Calculated properties

Q: What does r2SCAN+D3(BJ) give for Ge incorporated on the P sublattice (next to 4 In) in Al3As5In4P2 [Cm] (substituted fraction x = 1/6)?
A: The calculated widest gap near the Fermi level is 0.853 eV and the calculated gap between filled and empty levels is 0.000 eV.